## Hf3Be4C5 (R-3m)
DFT (r2SCAN) results
minimum over directions of the r2SCAN phonon-limited resistivity ρ at 300 K: 11.80 μΩ·cm
ratio of the largest to the smallest principal resistivity calculated with r2SCAN: 2.64
phonon-limited resistivity at 77 K from the Ziman formula (r2SCAN): 0.96 μΩ·cm
relative temperature coefficient of the electron-phonon resistivity, d(ln ρ)/dT, at 300 K: 0.537 % per K
Drude momentum relaxation time at T = 300 K calculated with r²SCAN: 27.9 fs
intraband plasma energy at the r2SCAN level: 3.43 eV

## LiMgPt (No. 63)
DFT (r2SCAN) results
minimum over directions of the r2SCAN phonon-limited resistivity ρ at 300 K: 8.11 μΩ·cm
ratio of the largest to the smallest principal resistivity calculated with r2SCAN: 2.39
phonon-limited resistivity at 77 K from the Ziman formula (r2SCAN): 2.05 μΩ·cm
temperature coefficient of resistivity (TCR) due to electron-phonon scattering at 300 K, calculated with r2SCAN: 0.370 % per K
Drude momentum relaxation time at T = 300 K calculated with r²SCAN: 15.5 fs
intraband plasma energy at the r2SCAN level: 5.12 eV

## V3Mo2Tc3 (Pmmm)
DFT (r2SCAN) results
minimum over directions of the r2SCAN phonon-limited resistivity ρ at 300 K: 7.30 μΩ·cm
ratio of the largest to the smallest principal resistivity calculated with r2SCAN: 1.20
phonon-limited resistivity at 77 K from the Ziman formula (r2SCAN): 0.76 μΩ·cm
temperature coefficient of resistivity (TCR) due to electron-phonon scattering at 300 K, calculated with r2SCAN: 0.390 % per K
Drude momentum relaxation time at T = 300 K calculated with r²SCAN: 21.1 fs
intraband plasma energy at the r2SCAN level: 5.47 eV

## ScTiNbB6 (P6mm)
DFT (r2SCAN) results
minimum over directions of the r2SCAN phonon-limited resistivity ρ at 300 K: 13.94 μΩ·cm

## TiNb4MoSn2 (P-4m2)
DFT (r2SCAN) results
minimum over directions of the r2SCAN phonon-limited resistivity ρ at 300 K: 165.88 μΩ·cm
ratio of the largest to the smallest principal resistivity calculated with r2SCAN: 1.33
phonon-limited resistivity at 77 K from the Ziman formula (r2SCAN): 33.25 μΩ·cm
temperature coefficient of resistivity (TCR) due to electron-phonon scattering at 300 K, calculated with r2SCAN: 0.358 % per K
Drude momentum relaxation time at T = 300 K calculated with r²SCAN: 2.7 fs
intraband plasma energy at the r2SCAN level: 2.99 eV

## Sc₄AsS₃ (No. 139)
DFT (r2SCAN) results
minimum over directions of the r2SCAN phonon-limited resistivity ρ at 300 K: 26.48 μΩ·cm

## Zr₃B₄S (No. 187)
DFT (r2SCAN) results
minimum over directions of the r2SCAN phonon-limited resistivity ρ at 300 K: 10.81 μΩ·cm
ratio of the largest to the smallest principal resistivity calculated with r2SCAN: 1.44
phonon-limited resistivity at 77 K from the Ziman formula (r2SCAN): 0.76 μΩ·cm
temperature coefficient of resistivity (TCR) due to electron-phonon scattering at 300 K, calculated with r2SCAN: 0.464 % per K
Drude momentum relaxation time at T = 300 K calculated with r²SCAN: 40.1 fs
intraband plasma energy at the r2SCAN level: 3.18 eV

## CaAu₅ (No. 216)
DFT (r2SCAN) results
minimum over directions of the r2SCAN phonon-limited resistivity ρ at 300 K: 31.14 μΩ·cm
ratio of the largest to the smallest principal resistivity calculated with r2SCAN: 1.00
phonon-limited resistivity at 77 K from the Ziman formula (r2SCAN): 7.45 μΩ·cm
temperature coefficient of resistivity (TCR) due to electron-phonon scattering at 300 K, calculated with r2SCAN: 0.337 % per K
Drude momentum relaxation time at T = 300 K calculated with r²SCAN: 7.7 fs
intraband plasma energy at the r2SCAN level: 4.53 eV

## PtHg₂ (No. 123)
DFT (r2SCAN) results
minimum over directions of the r2SCAN phonon-limited resistivity ρ at 300 K: 8.46 μΩ·cm
ratio of the largest to the smallest principal resistivity calculated with r2SCAN: 1.74
phonon-limited resistivity at 77 K from the Ziman formula (r2SCAN): 2.28 μΩ·cm
temperature coefficient of resistivity (TCR) due to electron-phonon scattering at 300 K, calculated with r2SCAN: 0.339 % per K
Drude momentum relaxation time at T = 300 K calculated with r²SCAN: 11.9 fs
intraband plasma energy at the r2SCAN level: 6.47 eV

## Pd₂Cu₃ (No. 12)
DFT (r2SCAN) results
minimum over directions of the r2SCAN phonon-limited resistivity ρ at 300 K: 2.17 μΩ·cm

## HoPdGa (No. 62)
DFT (r2SCAN) results
minimum over directions of the r2SCAN phonon-limited resistivity ρ at 300 K: 33.31 μΩ·cm

## K₂Ag₂Au (No. 71)
DFT (r2SCAN) results
minimum over directions of the r2SCAN phonon-limited resistivity ρ at 300 K: 11.31 μΩ·cm
ratio of the largest to the smallest principal resistivity calculated with r2SCAN: 3.86
phonon-limited resistivity at 77 K from the Ziman formula (r2SCAN): 3.53 μΩ·cm
temperature coefficient of resistivity (TCR) due to electron-phonon scattering at 300 K, calculated with r2SCAN: 0.338 % per K
Drude momentum relaxation time at T = 300 K calculated with r²SCAN: 19.1 fs
intraband plasma energy at the r2SCAN level: 4.11 eV

## TiV₂C₃ (No. 164)
DFT (r2SCAN) results
minimum over directions of the r2SCAN phonon-limited resistivity ρ at 300 K: 47.61 μΩ·cm
ratio of the largest to the smallest principal resistivity calculated with r2SCAN: 1.10
phonon-limited resistivity at 77 K from the Ziman formula (r2SCAN): 4.23 μΩ·cm
temperature coefficient of resistivity (TCR) due to electron-phonon scattering at 300 K, calculated with r2SCAN: 0.430 % per K
Drude momentum relaxation time at T = 300 K calculated with r²SCAN: 5.5 fs
intraband plasma energy at the r2SCAN level: 4.25 eV

## ScHfN₂ (No. 141)
DFT (r2SCAN) results
minimum over directions of the r2SCAN phonon-limited resistivity ρ at 300 K: 10.60 μΩ·cm

## NaSrTa₂O₆ (No. 148)
DFT (r2SCAN) results
minimum over directions of the r2SCAN phonon-limited resistivity ρ at 300 K: 18.13 μΩ·cm
ratio of the largest to the smallest principal resistivity calculated with r2SCAN: 1.02
phonon-limited resistivity at 77 K from the Ziman formula (r2SCAN): 1.37 μΩ·cm
temperature coefficient of resistivity (TCR) due to electron-phonon scattering at 300 K, calculated with r2SCAN: 0.476 % per K
Drude momentum relaxation time at T = 300 K calculated with r²SCAN: 20.3 fs
intraband plasma energy at the r2SCAN level: 3.62 eV

## CaAg₅ (No. 216)
DFT (r2SCAN) results
minimum over directions of the r2SCAN phonon-limited resistivity ρ at 300 K: 12.42 μΩ·cm
ratio of the largest to the smallest principal resistivity calculated with r2SCAN: 1.00
phonon-limited resistivity at 77 K from the Ziman formula (r2SCAN): 2.76 μΩ·cm
temperature coefficient of resistivity (TCR) due to electron-phonon scattering at 300 K, calculated with r2SCAN: 0.341 % per K
Drude momentum relaxation time at T = 300 K calculated with r²SCAN: 11.4 fs
intraband plasma energy at the r2SCAN level: 5.88 eV